First-principles data

We ran harmonic transition-state theory on RPBE//rev-vdW-DF2 on BHOC(CH3)(CHC(CH3)(O))* → BOC(CH3)(CHC(CH3)(O))* + H* on Ru(10-15) and found that its 200 °C forward rate constant, log10(k/s⁻¹) is 13.0, its 300 °C forward rate constant, log10(k/s⁻¹) is 13.0, its 400 °C forward rate constant, log10(k/s⁻¹) is 13.0 and its log10 of the reverse rate constant in s⁻¹ at 300 °C, per site at unit coverages is 7.1.
When the gas-phase reaction CaH2 → CaH + H is calculated with a collision-limit estimate on ωB97M(2)//PBE0-D3(BJ) (remark: not checked against measurements), the upper limit of log10 k∞ (k∞ in s⁻¹) at 200 °C is -11.4, the upper limit of log10 k∞ (k∞ in s⁻¹) at 300 °C is -6.7 and the upper limit of log10 k∞ (k∞ in s⁻¹) at 400 °C is -3.4.